Within PET-OMAD-S (machine-learned potential), YAuGe in #36 is found to have a bulk elastic modulus of 99 GPa. Within MACE-MPA-0 (machine-learned potential), YNi₂Zn in #51 is found to have a bulk elastic modulus of 92 GPa. Within PBEsol, Sc₆TaO₁₂ in #148 is found to have a bulk elastic modulus of 169 GPa. Within MACE-MPA-0 (machine-learned potential), Pt2Pd3Cu in P4/mmm is found to have a bulk elastic modulus of 183 GPa.